Simulation summary

Q: What does r2SCAN + transition-state theory with r2SCAN vibrations give for V_Si on the Si-terminated (211) surface of CuAl$_{2}$-type Ta$_{2}$Si (top atoms rearranged into the most stable geometry found in the bulk-terminated surface cell) (remark: this method missed its lab check on pure metals' adatoms; this form of the face wouldn't be stable in equilibrium)?
A: The log10 of the defect diffusivity perpendicular to [$\bar{1}$11] in cm²/s at 300 °C is -24.0, the log10 of the mass-transfer surface diffusivity δ$_{s}$·D$_{s}$ in cm^3/s across [$\bar{1}$11] at 100 °C, stoichiometric composition is -49.3, the log10 of the mass-transfer surface diffusivity δ$_{s}$·D$_{s}$ in cm^3/s across [$\bar{1}$11] at 300 °C, stoichiometric composition is -35.3 and the log10 of the mass-transfer surface diffusivity δ$_{s}$·D$_{s}$ in cm^3/s across [$\bar{1}$11] at 400 °C, stoichiometric composition is -31.4.

Q: What does r2SCAN+rVV10 give for the reaction O-H* + MoCl5 → O-MoCl4* + HCl on amorphous Al$_{2}$O$_{3}$ surface with an OH density of 7.2 nm⁻² (surface cell area 1.11 nm²) (remark: one patch of a glass that a learned potential made; other bonds change too; the slab has a lower form)?
A: The net Bader charge of the reacting O atom at the TS is -1.17 e, the net Bader charge of the reacting H atom at the TS is 0.52 e, the net Bader charge of the reacting Mo atom at the TS is 2.22 e and the net Bader charge of the reacting Cl atom at the TS is -0.54 e.

Task: estimate the LAK on r2SCAN geometries result for an O atom (bonded to 1 In, 1 Ga and 1 Zn at 1.85 to 2.19 Å) in InGaZnO$_{4}$ (amorphous, low density, 4.75 g/cm³) (melt-quench model no. 1, without defects) (remark: such values missed their lab check; a learned potential made the glass).
Answer: ¹⁷O quadrupole coupling C_Q (eQV_zz/h) 4.47 MHz

Q: What does r²SCAN give for tantalum at the Σ9 (114)[1$\bar{1}$0] symmetric tilt grain boundary in bcc molybdenum (A = 0.84 nm² per solute) (remark: only its sign was checked against measurements)?
A: The Rice-Wang change in work of separation per solute atom, solute left in its as-cleaved position (negative if embrittling) is 0.53 eV and the ΔW$_{sep}$ (solute at its as-cleaved surface site) is 0.10 J/m2.

Q: What does r2SCAN on HSE06 geometries give for Si on Hf's site next to interstitial O in monoclinic HfO2 (P21/c) (charge +1, spin 1/2, about C1 symmetry, nucleus: O with 4 Hf at 2.12 to 2.24 Å, 3.58 Å from the atom with the most spin) (remark: in a test radical the isotropic part was over 25% off the all-electron value)?
A: The isotropic ¹⁷O HFCC is -6.24 MHz and the b(¹⁷O) in A∥ = a + 2b is -3.98 MHz.

Q: What does rev-vdW-DF2 give for the reaction CH3OH* → CH2OH* + H* on Co(0001)?
A: The length of the breaking C-H bond in the transition state is 1.52 Å, the ν$_{imag}$ of the transition state (magnitude, slab frozen) is 937 cm⁻¹, the q$_{Bader}$(ads) at the TS is -0.19 e and the zero-point vibrational energy correction to the forward reaction barrier is -0.17 eV.

Task: estimate the r2SCAN+rVV10 result for La-doped layered hexagonal GaN (33.3% of cation sites, layers held flat) (epitaxially strained to the (0001) plane of the wurtzite phase at +2% biaxial strain, single Ga$_{32}$La$_{16}$N$_{48}$ SQS).
Answer: effective coordination of Ga atoms 3.4, mean bond length around Ga 1.925 Å, effective coordination of La atoms 4.0, mean bond length around La 2.368 Å, effective coordination of N atoms 2.5 and mean bond length around N 1.943 Å

Task: estimate the harmonic transition-state theory on optB88-vdW//rev-vdW-DF2 result for the surface dissociation step AlH$_{3}$F* + * → AlH$_{2}$F* + H* on Al/Ir-terminated IrAl(110) (remark: the same calculation in rev-vdW-DF2 missed its lab check on barriers; a bond is so stretched that an adsorbate may be little more than its pieces; the barrier may be too low, as DFT didn't follow the whole path).
Answer: log10 of the reverse rate constant in s⁻¹ at 300 °C, per site at unit coverages 7.7

Q: What does HSE06 on r2SCAN+rVV10 geometries give for vacancy-compensated Y-doped Pca2₁ HfO$_{2}$, Y on 18.8% of cation sites and vacancies on 4.69% of O sites (fully relaxed Hf$_{26}$Y$_{6}$O$_{61}$ supercell, one special quasi-random structure) (remark: not checked against measurements; the polar phase is strongly distorted)?
A: The computed energy gap (counting any defect levels) is 5.5 eV.

Task: estimate the LDA result for 2L WS$_{2}$ (parallel, AbA/AbA) (under a normal load of 8 GPa, stacking sequence read from the bottom, uppercase = anion) (remark: not checked against measurements).
Answer: enthalpy relative to AbA BcB stacking 334.53 meV per unit cell and d$_{int}$ (distance between the layers' facing atomic planes) 3.095 Å

Q: What does rev-vdW-DF2 give for NH adsorbed on Al/Ni-terminated NiAl(110) (remark: this method missed its lab check)?
A: The ΔE$_{f}$ [NH$_{3}$(g)/H$_{2}$(g) reference] is -0.32 eV.

Task: estimate the scalar-relativistic PBE0 result for a pair of neutral Ga and Os atoms in vacuum (lowest electronic state found, relative to the separated-atom limit) (remark: not checked against measurements).
Answer: interaction energy at a separation of 0.8 Å 463.5 eV and interaction energy at a separation of 0.9 Å 279.6 eV